Calculated properties

| crystal | case | functional | remark | H − H(separated reactants) at 298 K [kJ mol⁻¹] |
|---|---|---|---|---|
| reactant complex of the gas-phase abstraction Co(acac)2 + NH2 → Co(CH3C(O)CHC(CH2)O)(acac) + NH3 | quintet; acac: acetylacetonate | PW6B95-D3(BJ)//ωB97X-D3(BJ) | not checked against measurements | -58.5 |
| an intermediate of the gas-phase ligand exchange IrH3F3 + SiH4 → IrH4F2 + SiH3F | quartet, whose only reacting bonds are the old Ir-F and the new Si-F | ωB97M-V//ωB97X-D3(BJ) | not checked against measurements; a species has a lower, rearranged form; strong spin-orbit coupling is left out; a species is a high-lying quartet, not what would really form | -77.0 |
| the reactant complex of the gas-phase protolysis Sn(CH3O)Cl + CH3OH → Sn(CH3O)2 + HCl | singlet | PW6B95-D3(BJ)//ωB97X-D3(BJ) | not checked against measurements | -53.6 |
| product complex of the gas-phase ligand exchange Ta((CH3)3CN)(N(CH3)2)3 + AlH(CH3)2 → TaH((CH3)3CN)(N(CH3)2)2 + Al(N(CH3)2)(CH3)2 | spin multiplicity 1 | ωB97M-V//ωB97X-D3(BJ) | not checked against measurements | -193.0 |
| product complex of the gas-phase protolysis Rh(acac)(cod) + (CH3)3CNH2 → Rh((CH3)3CNH)(cod) + Hacac | singlet; Hacac: acetylacetone (enol), acac: acetylacetonate, cod: 1,5-cyclooctadiene | PW6B95-D3(BJ)//ωB97X-D3(BJ) | not checked against measurements | 107.5 |
| reaction intermediate of IrCl(CO)3(g) + Si2Cl6(g) → Ir(SiCl3)(CO)3(g) + SiCl4(g) | singlet spin state, its reacting bonds limited to the old iridium–chlorine and the new iridium–silicon | ωB97M-V//ωB97X-D3(BJ) | not checked against measurements | -133.9 |
| Al(CH3O)Cl2···CH3OH precursor complex on the gas-phase protolysis pathway to Al(CH3O)2Cl + HCl | spin multiplicity 1 | r2SCAN-D4//ωB97X-D3(BJ) | not checked against measurements | -121.5 |
| product complex (PC) for the abstraction Ga(C2H5)3(g) + O(g) → Ga(CH3CH)(C2H5)2(g) + OH(g) | triplet state | PW6B95-D3(BJ)//ωB97X-D3(BJ) | not checked against measurements | -221.0 |
| SiCl(OH)3···H2O precursor complex on the gas-phase protolysis pathway to Si(OH)4 + HCl | spin multiplicity 1 | PBE0-D3(BJ)//ωB97X-D3(BJ) | not checked against measurements | -29.5 |
| the product complex of the gas-phase reaction MoO2Br2 + Si(OH)3(Si(OH)3) → MoO2(Si(OH)3)Br + SiBr(OH)3 | singlet; second reactant: a molecular model of an oxygen vacancy, which is an Si-Si bond; surface modeled: silica | ωB97M-V//ωB97X-D3(BJ) | not checked against measurements | -88.0 |
| Ga(C2H5)F2···HF precursor complex on the gas-phase protolysis pathway to GaF3 + C2H6 | spin multiplicity 1 | r2SCAN-D4//ωB97X-D3(BJ) | not checked against measurements | -53.9 |
| product complex of the gas-phase ligand exchange Rh(hfac)(CO)2 + SiH2I2 → RhI(CO)2 + SiH2IOC(CF3)(CHC(CF3)(O)) | singlet; hfac: hexafluoroacetylacetonate | PW6B95-D3(BJ)//ωB97X-D3(BJ) | not checked against measurements | -51.2 |
| reactant complex of the gas-phase reaction MoH2Cp2 + C6H5OH → MoH2(OC6H5)Cp + CpH | singlet; second reactant: a molecular model of a phenolic hydroxyl; surface modeled: an oxidised carbon mask, or a resist | r2SCAN-D4//ωB97X-D3(BJ) | not checked against measurements | -36.7 |
| the reactant complex of the gas-phase abstraction Ti(CH3)Cl3 + CH3 → Ti(CH3)Cl2 + CH3Cl | doublet | PW6B95-D3(BJ)//ωB97X-D3(BJ) | not checked against measurements | -11.8 |
| precursor complex for gas-phase protolysis, Sc(N(CH3)2)3 + CH3OH → Sc(N(CH3)2)2(CH3O) + HN(CH3)2 | spin multiplicity 1 | r2SCAN-D4//ωB97X-D3(BJ) | not checked against measurements | -93.5 |
| product complex of the gas-phase protolysis Ir(Me-amd)(CO)2 + HI → IrI(CO)2 + HMe-amd | singlet; HMe-amd: N,N'-dimethylacetamidine, Me-amd: N,N'-dimethylacetamidinate | PBE0-D3(BJ)//ωB97X-D3(BJ) | not checked against measurements | -159.9 |
| reactant complex (RC) of the oxidative addition RhCl(CO)(g) + H2S(g) → RhH(SH)Cl(CO)(g) | triplet state | PW6B95-D3(BJ)//ωB97X-D3(BJ) | not checked against measurements | -62.0 |
| the reactant complex of the gas-phase abstraction ScCp2Cl + SiCl3 → ScCp2 + SiCl4 | doublet | PW6B95-D3(BJ)//ωB97X-D3(BJ) | not checked against measurements | -64.5 |
| reactant adduct in the vapor-phase ligand-exchange step RhHF5 + AlH3 → RhH2F4 + AlH2F | quartet spin state | ωB97M-V//ωB97X-D3(BJ) | not checked against measurements; a species has a lower, rearranged form | -408.7 |
| reactant complex of the gas-phase ligand exchange Rh(EtCp)(chd) + AlH3 → RhH(chd) + AlH2(EtCp) | singlet; chd: 1,3-cyclohexadiene | r2SCAN-D4//ωB97X-D3(BJ) | not checked against measurements | -52.8 |
| reactant complex of the gas-phase protolysis Pt(CH3)(cod)Cl + HCl → Pt(cod)Cl2 + CH4 | singlet; cod: 1,5-cyclooctadiene | r2SCAN-D4//ωB97X-D3(BJ) | not checked against measurements | -31.6 |
| Nb(CH3)3Cl2···CH3OH precursor complex on the gas-phase protolysis pathway to Nb(CH3O)(CH3)3Cl + HCl | spin multiplicity 1 | ωB97M-V//ωB97X-D3(BJ) | not checked against measurements | -31.8 |
| reactant complex of the gas-phase ligand exchange Ni(CH2CHCH2)Cp + Al(C2H5)3 → Ni(C2H5)Cp + Al(CH2CHCH2)(C2H5)2 | spin multiplicity 1 | ωB97M-V//ωB97X-D3(BJ) | not checked against measurements | -39.3 |
| the reactant complex of the gas-phase protolysis Sc(Me-amd)3 + CH3OH → Sc(Me-amd)2(CH3O) + HMe-amd | singlet; HMe-amd: N,N'-dimethylacetamidine, Me-amd: N,N'-dimethylacetamidinate | PBE0-D3(BJ)//ωB97X-D3(BJ) | not checked against measurements | -47.7 |